Calculations on CuMg28AuAl2O32 (space group Cmmm, No. 65) with r2SCANh yield a formation energy from the elements of -2.81 eV/atom.
With the study of a defect (r2SCAN, against HSE06's band edges), we obtain for a sulfur interstitial in calcium magnesium copper phosphide Ca<sub>3</sub>Mg<sub>2</sub>Cu<sub>2</sub>P<sub>4</sub> (space group P-3m1, no. 164) an energy of formation of the defect with the Fermi energy at the gap centre, in the growth limit that favours it of 2.83 eV and an interstitial E<sub>f</sub> at E<sub>F</sub> = E<sub>g</sub>/2 (elemental chemical potential) of 0.54 eV.
Calculations on LuYO2(O2) (space group Cm) with an optimally tuned hybrid (PBE-based) yield a tuned short-range Fock exchange fraction α of 34.0 % and a spread Ω of the Wannier function used in the optimal tuning of 1.97 Å².
Calculations on Rb2MnF4 (space group I4/mmm) with r2SCAN+U+rVV10 yield a modulus of elasticity in shear of 20 GPa and a Young's modulus of 52 GPa.
Calculations on the titanium tin oxide TiSn<sub>15</sub>O<sub>32</sub> (space group Fmmm, no. 69) with r2SCANh yield an average volume per atom of 11.8 Å3/atom.
Calculations on Ga<sub>2</sub>Se<sub>4</sub>Te (space group I4/m, no. 87) with HSEsol yield a computed lowest direct bandgap of 2.48 eV, a computed band gap with SOC of 2.20 eV, a crystal density of 5.43 g/cm^3 and an energy above the convex hull of competing phases of -8 meV atom⁻¹.
With r²SCAN, we obtain for the neutral nitrogen vacancy in GeN<sub>3</sub>Sr<sub>3</sub> (space group R-3, no. 148) a total magnetic moment change ΔM upon vacancy formation of 1 μ_B.
Calculations on the silver rhodium telluride AgRhTe<sub>4</sub> (space group P2<sub>1</sub>/c, no. 14) (slab: large) with r²SCAN yield a ΔE_O* (r2SCAN) of 1.84 eV.
Calculations on ordered Ta<sub>0.5</sub>Nb<sub>0.5</sub>ON (space group P2<sub>1</sub>, no. 4) with r²SCAN yield a crystal density of 8.64 g/cm^3, an energy above the convex hull of competing phases of 0 meV atom⁻¹ and a cohesive energy of 7.00 eV/atom.
Calculations on the (211) face of Fe-Co compound FeCo<sub>8</sub> (space group I4/mmm, no. 139) with r²SCAN yield an electron work function of 4.55 eV.
Calculations on the Y-Ir-Ga compound Y<sub>4</sub>IrGa<sub>3</sub> (space group Pmm2, no. 25) with r²SCAN yield a net magnetization of 0.00 μ_B/atom.
Calculations on the yttrium bismuth sulfide Y<sub>3</sub>BiS<sub>6</sub> (space group P2<sub>1</sub>/m, no. 11) with r2SCAN+rVV10 yield a hole effective mass in the lightest direction of 0.97 m0, an effective hole mass m<sub>h</sub>* along the direction of largest mass of 2.77 m0, an energy separation between the VBM and the opposite-spin valence band edge of 0.00 eV and a vertical energy spacing from the valence band edge to the next band below of 0.17 eV.
With r2SCANh, we obtain for ordered CuGa<sub>0.9375</sub>Al<sub>0.0625</sub>TeS (space group P1, no. 1) a computed band gap with SOC of 1.60 eV, a crystal density of 5.34 g/cm^3 and an energy above the convex hull of competing phases of 45 meV atom⁻¹.
With r²SCAN, we obtain for Sc4GeTe3 (space group P63/mmc) a B<sub>0</sub> of 70 GPa.
With r²SCAN, we obtain for a neutral Cu vacancy in Ho2CuS (space group Cmcm) (remark: 4f moments left out) a total magnetic moment change ΔM upon vacancy formation of 0.00 μ_B.
Calculations on Mn2VGe (space group Fm-3m) with r2SCAN with the RPA's correction yield a RPA-corrected average energy of a set of vacancies of 0.82 eV.
With HSE, we obtain for Cu3(AsO4)2 (space group P-1) a largest atom-resolved magnetic moment of 0.77 μ_B, a saturation magnetization of 0.00 T and an energy by which FM order is favored over the best competing order of -7 meV per magnetic atom.
With optB86b-vdW, we obtain for 2H-Se<sub>2</sub>Ta a formation energy from the elements of -0.81 eV/atom.
With r²SCAN, we obtain for the lithium gallium germanide Li<sub>4</sub>GaGe (space group Amm2, no. 38) a B<sub>0</sub> of 38 GPa.
Calculations on Mg2OS (space group Pmmn) with HSE yield a computed VBM–CBM gap of 4.36 eV.
With r²SCAN, we obtain for rock-salt ZrSe (space group Fm-3m) a formation energy from the elements of -1.17 eV/atom.
Calculations on the barium lutetium oxide BaLu<sub>2</sub>O<sub>4</sub> (space group Pnma, no. 62) with DD-RSH-CAM yield a computed DD-RSH-CAM band gap of 6.02 eV.
Calculations on Ho5NiBi2 (space group Pnma) with r2SCAN+rVV10 yield a B<sub>0</sub> of 65 GPa.
With r²SCAN, we obtain for the (001) surface of ScGeSe (space group P4/nmm) a r2SCAN energy change on adsorption of H<sub>2</sub>O without dissociation of -0.54 eV.